Calculated properties

infinite-layer LaNiO2 (under 15 GPa) was studied in r²SCAN, where its volumetric strain equals -7.807 %.
Sc2Pt8P [P4/mmm] (at 1.5 GPa) was studied in r²SCAN, where its volumetric strain equals -0.661 %.
Ni5Cu7 [P3m1] (under 1.5 GPa) was studied in GGA-PBEsol, where its volumetric strain equals -0.771 %.
C8H8BrNO2 [P21] (under 1 GPa) was studied in r2SCAN+D3(BJ) (remark: doubtful: two programs disagree under rVV10), where its volumetric strain equals -6.616 %.
SnPt4S7Se3 [P3m1] (under 1.5 GPa) was studied in r2SCAN+D3(BJ), where its volumetric strain equals -4.245 %.
Within r²SCAN, Mo3S4 [R-3] (under 9 GPa) is found to have a volumetric strain of -9.145 %.
Within HSE06+D3, ZnGa2S4 [P-3m1] (under 4 GPa) is found to have a volumetric strain of -8.712 %.
Within r²SCAN, ordered Sr0.25Ca0.75HfSb2 [R-3m] (under 4 GPa) is found to have a volumetric strain of -5.853 %.